We ran PBEsol ΔSCF on r2SCAN+rVV10 geometries on a surface Rh atom (bonded to 9 Rh, and to N of the adsorbate; 0.1 Å above the adsorbate-free surface's top heavy atom; one of 3 alike) beside the adsorbed product of the step N2H4 → NHNH2* + H* (N2H4 dissociates at a bond to H) on Rh(111) (clean surface) (surface coverage 1.01 nm⁻²) (remark: the product may have lower forms) and found that its Rh 3d5/2 binding energy (referenced to the Fermi level, calibrated to one measured line) is 307.12 eV and its rhodium 3d5/2 core-electron binding energy shift (ΔCEBE) from the same level in the substrate is -0.10 eV.